Bi2Ti4O11 (C2/c) was studied in r2SCAN meta-GGA, where its magnetic moment per atom equals 0.00 μB/atom. Ag<sub>2</sub>S (silver(I) sulfide) (P2<sub>1</sub>2<sub>1</sub>2<sub>1</sub>) was studied in r²SCAN+rVV10, where its magnetic moment per atom equals 0.00 μB/atom. Within HSE06 hybrid DFT, In1 O19 Ta7 (P-6c2) is found to have a magnetic moment per atom of 0.00 μB/atom. Within r²SCAN0, cubic hafnium dioxide (Fm-3m) is found to have a magnetic moment per atom of 0.00 μB/atom. Within r2SCAN meta-GGA, C1 Ca2 Ni6 Si1 (R-3m) is found to have a magnetic moment per atom of 0.00 μB/atom. Ir2 Nd1 Si2 (P4/nmm) was studied in r2SCAN meta-GGA (remark: 4f moments left out), where its magnetic moment per atom equals 0.00 μB/atom. Hf2NiAsP (P63/mmc) was studied in r2SCAN meta-GGA, where its magnetic moment per atom equals 0.00 μB/atom. Cu4Te3S (Pmn21) was studied in HSE06 hybrid DFT, where its magnetic moment per atom equals 0.00 μB/atom. Within r2SCAN meta-GGA, Ge1 Mg7 O64 Zn56 (Cm) is found to have a magnetic moment per atom of 0.00 μB/atom. Sb8 Se3 (R-3m) was studied in r²SCAN+D4, where its magnetic moment per atom equals 0.00 μB/atom. Within r2SCAN meta-GGA, BaGa<sub>12</sub>O<sub>19</sub> (barium hexagallate) (P6<sub>3</sub>/mmc) is found to have a magnetic moment per atom of 0.00 μB/atom. Within r²SCAN+rVV10, H2 Mg5 O6 (P-3m1) is found to have a magnetic moment per atom of 0.00 μB/atom.